Relaxed structures from a DFT study of these cases:
- cleavage on the (0001) plane of ZnS (P63mc); wurtzite structure
- the (0001) surface of ZnS (P63mc); wurtzite structure

They can include metastable forms, forms that only their symmetry keeps from distorting, and reference structures, such as a clean host or a free molecule. Many lattices were held, and may come from another functional. Learned potentials proposed many of the starting structures, and made any amorphous part.

The crystal (ZnS), relaxed in r2SCAN with the lattice free:
{"group": "P6_3mc", "cell": {"a": 3.808, "c": 6.251}, "sites": [["S", "2b", "1/3", "2/3", 0.3755], ["Zn", "2b", "1/3", "2/3", 0.0015]]}

A slab (6 S and 6 Zn atoms), relaxed in r2SCAN with the first 4 atoms held:
12
Lattice="3.8083 0 0 1.9041 3.298 0 0 0 28.9" pbc="T T F"
S 1.902 1.097 12.501
Zn 3.806 2.197 13.288
S 3.806 2.197 15.626
Zn 1.902 1.097 16.413
S 5.71 3.296 6.203
Zn 3.806 2.197 6.941
S 3.806 2.197 9.374
Zn 1.902 1.097 10.073
S 1.902 1.097 18.824
Zn 3.806 2.197 19.524
S 3.806 2.197 21.992
Zn 1.902 1.097 22.57

A slab (6 S and 6 Zn atoms), relaxed in r2SCAN with the first 4 atoms held:
12
Lattice="3.8083 0 0 1.9041 3.298 0 0 0 28.9" pbc="T T F"
S 1.904 1.099 12.501
Zn 3.808 2.199 13.288
S 3.808 2.199 15.626
Zn 1.904 1.099 16.413
S 1.897 1.076 6.203
Zn 3.802 2.174 6.943
S 3.803 2.188 9.38
Zn 1.898 1.09 10.074
S 1.912 1.109 18.824
Zn 3.816 2.208 19.525
S 3.811 2.225 21.994
Zn 1.906 1.127 22.571

The crystal (ZnS), relaxed in PBEsol with the lattice free:
{"group": "P6_3mc", "cell": {"a": 3.784, "c": 6.211}, "sites": [["S", "2b", "1/3", "2/3", 0.3756], ["Zn", "2b", "1/3", "2/3", 0.0014]]}

A slab (24 S and 24 Zn atoms), relaxed in r2SCAN with the first 16 atoms held:
48
Lattice="7.6165 0 0 3.8083 6.5961 0 0 0 28.9" pbc="T T F"
S 1.904 1.099 12.501
S 5.712 1.099 12.501
S 3.808 4.397 12.501
S 7.617 4.397 12.501
Zn 3.808 2.199 13.288
Zn 7.617 2.199 13.288
Zn 5.712 5.497 13.288
Zn 9.521 5.497 13.288
S 3.808 2.199 15.626
S 7.617 2.199 15.626
S 5.712 5.497 15.626
S 9.521 5.497 15.626
Zn 1.904 1.099 16.413
Zn 5.712 1.099 16.413
Zn 3.808 4.397 16.413
Zn 7.617 4.397 16.413
S 1.904 1.099 6.203
S 5.712 1.099 6.203
S 3.808 4.397 6.203
S 7.617 4.397 6.203
Zn 3.808 2.199 6.943
Zn 7.617 2.199 6.943
Zn 5.712 5.497 6.943
Zn 9.521 5.497 6.943
S 3.808 2.199 9.381
S 7.617 2.199 9.381
S 5.712 5.497 9.381
S 9.521 5.497 9.381
Zn 1.904 1.099 10.073
Zn 5.712 1.099 10.073
Zn 3.808 4.397 10.073
Zn 7.617 4.397 10.073
S 1.904 1.099 18.825
S 5.712 1.099 18.825
S 3.808 4.397 18.825
S 7.617 4.397 18.825
Zn 3.808 2.199 19.523
Zn 7.617 2.199 19.523
Zn 5.712 5.497 19.523
Zn 9.521 5.497 19.523
S 3.808 2.199 21.992
S 7.617 2.199 21.992
S 5.712 5.497 21.992
S 9.521 5.497 21.992
Zn 1.904 1.099 22.569
Zn 5.712 1.099 22.569
Zn 3.808 4.397 22.569
Zn 7.617 4.397 22.569

A slab (24 S and 24 Zn atoms), relaxed in r2SCAN with the first 12 atoms held:
48
Lattice="7.6165 0 0 3.8083 6.5961 0 0 0 31.3" pbc="T T F"
Zn 1.906 1.1 13.288
Zn 5.714 1.1 13.288
Zn 3.81 4.398 13.288
Zn 7.618 4.398 13.288
S 1.906 1.1 15.626
S 5.714 1.1 15.626
S 3.81 4.398 15.626
S 7.618 4.398 15.626
Zn 3.81 2.199 16.413
Zn 7.618 2.199 16.413
Zn 5.714 5.497 16.413
Zn 9.522 5.497 16.413
S 3.849 0.023 6.154
S 7.579 0.023 6.154
S 5.714 3.253 6.154
Zn 5.714 1.1 7.047
Zn 1.906 0.631 7.093
Zn 4.216 4.632 7.093
Zn 7.212 4.632 7.093
S 1.906 1.116 9.364
S 5.714 1.1 9.397
S 3.795 4.389 9.364
S 7.632 4.389 9.364
Zn 3.826 2.189 10.158
Zn 7.601 2.189 10.158
Zn 5.714 5.497 10.174
Zn 9.522 5.516 10.158
S 3.807 2.201 12.499
S 7.621 2.201 12.499
S 5.714 5.497 12.499
S 9.522 5.494 12.499
S 5.714 5.497 18.705
S 3.876 2.161 18.768
S 7.552 2.161 18.768
S 9.522 5.573 18.768
Zn 1.906 1.138 19.422
Zn 3.777 4.379 19.422
Zn 7.651 4.379 19.422
Zn 5.714 1.1 19.913
S 1.906 1.101 21.74
S 3.809 4.397 21.74
S 7.619 4.397 21.74
Zn 5.714 5.497 21.934
S 5.714 1.1 22.381
Zn 3.572 2.336 22.867
Zn 7.856 2.336 22.867
Zn 9.522 5.222 22.867
S 1.906 3.298 24.308

A slab (24 S and 24 Zn atoms), relaxed in r2SCAN with the first 16 atoms held:
48
Lattice="7.6165 0 0 3.8083 6.5961 0 0 0 28.9" pbc="T T F"
S 1.904 1.099 12.501
S 5.712 1.099 12.501
S 3.808 4.397 12.501
S 7.617 4.397 12.501
Zn 3.808 2.199 13.288
Zn 7.617 2.199 13.288
Zn 5.712 5.497 13.288
Zn 9.521 5.497 13.288
S 3.808 2.199 15.626
S 7.617 2.199 15.626
S 5.712 5.497 15.626
S 9.521 5.497 15.626
Zn 1.904 1.099 16.413
Zn 5.712 1.099 16.413
Zn 3.808 4.397 16.413
Zn 7.617 4.397 16.413
S 4.362 3.468 5.987
S 2.237 3.614 5.999
S 7.48 0.343 6.127
S 7.403 6.293 6.147
Zn 5.33 5.532 6.942
Zn 9.489 5.724 6.994
Zn 3.965 1.606 7.215
Zn 8.426 2.066 7.172
S 5.668 5.452 9.326
S 3.829 2.12 9.435
S 7.698 2.26 9.364
S 9.548 5.505 9.356
Zn 7.625 4.465 10.149
Zn 1.904 1.019 10.192
Zn 5.8 1.078 10.164
Zn 3.802 4.369 10.154
S 1.884 1.105 18.72
S 5.692 1.12 18.759
S 3.798 4.398 18.759
S 7.585 4.396 18.759
Zn 9.498 5.505 19.502
Zn 3.751 2.184 19.591
Zn 7.631 2.183 19.592
Zn 5.691 5.541 19.59
S 3.646 2.137 21.92
S 7.723 2.136 21.921
S 9.492 5.512 21.892
S 5.685 5.669 21.918
Zn 5.684 1.246 22.026
Zn 3.896 4.348 22.024
Zn 7.473 4.346 22.026
Zn 1.861 1.136 24.824

A slab (24 S and 24 Zn atoms), relaxed in r2SCAN with the first 12 atoms held:
48
Lattice="7.6165 0 0 3.8083 6.5961 0 0 0 31.3" pbc="T T F"
S 1.905 1.099 14.839
S 5.713 1.099 14.839
S 3.809 4.397 14.839
S 7.617 4.397 14.839
Zn 3.809 2.199 15.626
Zn 7.617 2.199 15.626
Zn 5.713 5.497 15.626
Zn 9.521 5.497 15.626
S 3.809 2.199 17.964
S 7.617 2.199 17.964
S 5.713 5.497 17.964
S 9.521 5.497 17.964
Zn 5.699 3.298 7.745
S 1.889 1.102 8.47
S 5.696 1.172 8.548
S 7.539 4.363 8.548
S 3.86 4.362 8.552
Zn 9.507 5.497 9.207
Zn 3.657 2.12 9.456
Zn 7.739 2.122 9.454
Zn 5.7 5.658 9.457
S 9.512 5.497 11.592
S 3.793 2.196 11.764
S 7.613 2.197 11.764
S 5.703 5.503 11.765
Zn 1.895 1.099 12.53
Zn 5.704 1.081 12.49
Zn 3.784 4.407 12.491
Zn 7.625 4.406 12.492
Zn 5.714 1.099 18.738
Zn 1.905 1.101 18.75
Zn 3.807 4.397 18.752
Zn 7.62 4.396 18.752
S 1.914 1.116 21.096
S 5.722 1.101 21.052
S 3.802 4.39 21.097
S 7.637 4.391 21.099
Zn 5.719 5.498 21.828
Zn 3.859 2.177 21.929
Zn 7.586 2.174 21.928
Zn 9.528 5.546 21.928
S 5.714 5.499 24.219
Zn 1.906 1.239 24.326
S 3.948 2.121 24.259
S 7.482 2.122 24.258
Zn 3.691 4.331 24.325
Zn 7.736 4.331 24.325
S 9.523 5.656 24.258
